Task: estimate the RPBE//rev-vdW-DF2 result for OH(a) → H(a) + O(a) on the (211) face of iridium precovered with oxygen at 9.1 atoms/nm² (in-plane cell area 1.09 nm²) (remark: not checked against measurements; the layer rearranges into a higher form than its reference, and a lower one may exist; the layer rearranges into a lower form than its reference; the layer has a lower arrangement that the search missed; the search may have missed a lower arrangement of the layer).
Answer: ΔE of reaction with adsorbates at infinite separation 0.78 eV

Task: estimate the RPBE//rev-vdW-DF2 result for the reaction CCHC* → CHC* + C* on Rh(211) precovered with 19.7 O per nm² (1.07 nm² cell) (remark: not checked against measurements; the surface itself rearranges; the layer rearranges into a higher form than its reference, and a lower one may exist; an adsorbed state may be short-lived; may include a further rebuilding of the surface).
Answer: ΔE of reaction with adsorbates at infinite separation 0.33 eV

Task: estimate the rev-vdW-DF2 result for CH₃C(CH₃)NH* → CH₃C(CH₂)NH* + H* on Hf/N-terminated HfN(100) (remark: not checked against measurements).
Answer: ΔE of reaction with adsorbates at infinite separation -0.44 eV

Task: estimate the r2SCAN+rVV10//rev-vdW-DF2 result for the reaction Al(CH3)(Cp)* → Al(Cp)* + CH3* on Al-terminated NiAl(100) (remark: this method puts whole depositions too far uphill; an adsorbate's ring lies on the surface, and has nearly left its metal).
Answer: ΔE of reaction with adsorbates at infinite separation -0.47 eV